Calculated properties

formula, system, theory, remark, mean Born effective charge of W along a [e], mean Born effective charge of W along b [e], mean Born effective charge of W along c [e], mean Born effective charge of O along a [e], mean Born effective charge of O along b [e], mean Born effective charge of O along c [e]
anatase-type TiO2 with Ti-site co-doping by 1 Be and 1 W per 8 formula units, "energetically preferred among sampled configurations, mechanically free, P1 structure, axes a ≤ b of the anatase parent cell", PBEsol on r²SCAN+rVV10 geometries, not checked against measurements, 5.99, 6.04, 7.36, -2.93, -2.98, -2.63